Calculated properties

compound & system & method & remark & result \\
\hline
Σ9(114)[11̄0] STGB in an fcc aluminum bicrystal & - & r2SCAN + Landauer transport & this method missed its lab check & area-specific resistance 0.330 fΩ m²; mean electron reflectance 32.4 %; Landauer conductance per unit area 0.9798 ×10¹⁵ S/m² \\
a fault with a vector of about [0 -0.15 0.33], which began as the W-rich antiphase boundary on (0 0 1) with displacement vector 1/3[0 0 1] in C11b WSi2 & - & PBEsol + Landauer transport & the same calculation in r2SCAN missed its lab check on pure metals' clean boundaries; it slid to another displacement vector as it relaxed; sensitive to the cell, as the crystal has few channels & area-specific resistance 7.59 fΩ m²; mean electron reflectance 53.2 %; Landauer conductance per unit area 0.07018 ×10¹⁵ S/m² \\
[12̄10](101̄5) symmetric tilt GB (tilt axis, then GB plane) in hcp Ru & - & PBEsol + Landauer transport & the same calculation in r2SCAN missed its lab check & area-specific resistance 0.697 fΩ m²; mean electron reflectance 54.7 %; Landauer conductance per unit area 0.7846 ×10¹⁵ S/m² \\
the bcc V(110) / fcc Cu(111) junction & listed from the bottom up, matched at 5:6 surface cells, strained by up to 1.9%, each crystal's close-packed rows turned from the last one's by 19° & LDA + Landauer transport & the same calculation in r2SCAN missed its lab check; an idealized interface; its magnetic state is unsure & area-specific resistance 0.823 fΩ m²; ⟨R⟩ for electrons impinging from the bottom V lead 68.5 %; average electron reflection coefficient, incident from the top Cu 40.6 %; Landauer conductance per unit area 0.6628 ×10¹⁵ S/m² \\
fcc Cu Σ13(320)/[001] STGB & - & LAK + Landauer transport & the same calculation in r2SCAN missed its lab check & area-specific resistance 0.121 fΩ m²; mean electron reflectance 12.3 %; Landauer conductance per unit area 1.019 ×10¹⁵ S/m² \\
the MnP-type NiSi(010) / 28.1 O atoms per nm² / MnP-type NiSi(010) junction & listed from the bottom up, close-packed rows parallel & LAK + Landauer transport & the same calculation in r2SCAN missed its lab check on sharp joins of pure metals; an idealized interface; tunneling, so only an order of magnitude; a lower structure may exist & area-specific resistance 881 fΩ m²; mean electron reflectance 99.8 %; Landauer conductance per unit area 0.001133 ×10¹⁵ S/m² \\
Σ3 (110)/(114)[1-10] asymmetric tilt grain boundary in fluorite NiSi2 & - & PBEsol + Landauer transport & the same calculation in r2SCAN missed its lab check on pure metals' clean boundaries & area-specific resistance 2.72 fΩ m²; mean electron reflectance 60.9 %; Landauer conductance per unit area 0.2236 ×10¹⁵ S/m² \\
bcc Mo(110) / C11b WSi2(110) junction & bottom layer named first, 10:4 surface-cell coincidence, residual strain ≤ 0.7%, close-packed rows at 5° to those of the preceding crystal & PBEsol with spin–orbit coupling + Landauer transport & the same calculation in r2SCAN missed its lab check on sharp joins of pure metals; an idealized interface; sensitive to the cell, as the crystal has few channels; a lower structure may exist & area-specific resistance 8.59 fΩ m²; ⟨R⟩ for electrons impinging from the bottom Mo lead 93.4 %; mean electron reflection probability, upper WSi₂ side 41.1 %; Landauer conductance per unit area 0.07826 ×10¹⁵ S/m² \\
the fcc Cu(111) / about 10 Å of melt-quenched W2C / fcc Cu(111) junction & the lowest in energy of 3 small samples, listed from the bottom up, close-packed rows parallel, the two leads twinned & r2SCAN + Landauer transport & this method missed its lab check on sharp joins of pure metals; a learned potential made the glass & area-specific resistance 2.31 fΩ m²; mean electron reflectance 72.1 %; Landauer conductance per unit area 0.3114 ×10¹⁵ S/m² \\
Σ65 (11 3 0)[001] symmetric tilt grain boundary in bcc Ta & - & PBEsol with spin–orbit coupling + Landauer transport & the same calculation in r2SCAN missed its lab check & area-specific resistance 0.608 fΩ m²; mean electron reflectance 52.3 %; Landauer conductance per unit area 0.8611 ×10¹⁵ S/m² \\
78.6° [110] (0 0 1)/(7̄ 7 2) asymmetric tilt grain boundary in CsCl-type RuAl & - & r2SCAN + Landauer transport & this method missed its lab check on pure metals' clean boundaries; a form of nearly equal energy has another resistance & area-specific resistance 1.51 fΩ m²; 1 − T̄ for electrons incident from the (0 0 1) grain (T̄ = mean transmission probability) 65.2 %; 1 − T̄ for electrons incident from the (7̄ 7 2) grain (T̄ = mean transmission probability) 67.9 %; Landauer conductance per unit area 0.4416 ×10¹⁵ S/m² \\
the C54 TiSi2(001) / CsCl-type IrAl(110) junction & listed from the bottom up, matched at 5:8 surface cells, strained by up to 1.2%, each crystal's close-packed rows turned from the last one's by 23°, with a the shortest axis and c the longest & r2SCAN + Landauer transport & this method missed its lab check on sharp joins of pure metals; an idealized interface & area-specific resistance 6.18 fΩ m²; mean electron reflectivity (incidence from the lower TiSi₂) 78.2 %; mean electron reflection probability, upper IrAl side 63.1 %; Landauer conductance per unit area 0.1143 ×10¹⁵ S/m² \\